Simulation summary

DFT-HSE06 gives interstitial Ru in sapphire (aluminium oxide) (charge +1, spin 1/2, about Ci symmetry, nucleus: Al with 6 O at 1.82 to 1.99 Å, 3.73 Å from the atom with the most spin, mean of 2 alike) (remark: the isotropic part lacks core polarization) a principal ²⁷Al hyperfine coupling of smallest magnitude of 8.03 MHz, a principal ²⁷Al hyperfine coupling of second-largest magnitude of 8.40 MHz and a principal ²⁷Al hyperfine coupling of largest magnitude of 11.4 MHz.